First-principles data

compound  space group  method  real dielectric function ε1(633 nm)  ε2 at 633 nm
HfVPt6  P4/mmm  r2SCAN  16  33
tetragonal BaMgSb2  P4/nmm  r2SCAN+rVV10  5.7  2.6
orthorhombic FeNi3P2  Ibam  r2SCAN  1.7  20
tetragonal Y3MgAg4  P4/mmm  r2SCAN  -3.6  5.3
monoclinic Cu2Au5Zn5  C2/m  r2SCAN  -15  9.1
ScNi2RhB  P4/mmm  r2SCAN  2.0  28
tetragonal Hf5Ru4Au  P4/mmm  r2SCAN  2.1  19
cubic Sn4BiSb3  Pm-3m  r2SCAN+rVV10  -38  21
Sc4Ag3  I4/mmm  r2SCAN  0.95  14
monoclinic Li6Tl3In  P2_1/m  r2SCAN  -25  18
tetragonal YNiIn6  P4/mmm  r2SCAN  -3.4  35
tetragonal La2Ni2Ag  P4/mbm  r2SCAN  -6.7  21
monoclinic Lu5Ir2  C2/c  r2SCAN  1.3  15
tetragonal Ca2Ir3AuGa4  P-4m2  r2SCAN  -8.4  21
hexagonal MgRuP  P-62m  r2SCAN  6.7  15
tetragonal BaMg2NiIn  P4/mmm  r2SCAN  10  22
Mg7Zn  I4/mmm  r2SCAN  -32  9.5
cubic NbMnRuIr  F-43m  r2SCAN  25  27
rhombohedral Y2N  R-3m  r2SCAN+rVV10  1.4  7.4
orthorhombic Mg3IrBi  Pmma  r2SCAN  0.81  18
cubic MgNi4Ag  F-43m  r2SCAN  -9.3  18
orthorhombic Rh2ZnIn2  Immm  r2SCAN  -5.3  14
Nb5W4Rh  P4/mmm  r2SCAN  -9.1  25
orthorhombic YRhIn4  Cmcm  r2SCAN  -2.5  24
trigonal Y2CuAl3  P3m1  r2SCAN  -5.1  18
hexagonal SrIr3B2  P6/mmm  r2SCAN  8.2  11
Ba2PtRhN2  Pmmm  r2SCAN  0.71  4.1
SrNi2Zn  R-3m  r2SCAN  -1.4  13
monoclinic Ni4AuN  C2/c  r2SCAN  -3.0  19
hexagonal Re6CoPd  P-6m2  r2SCAN  9.5  30
tetragonal ZrRh5As  P4/mmm  r2SCAN  5.7  22
MgTi4Ru5  P4/mmm  r2SCAN  22  29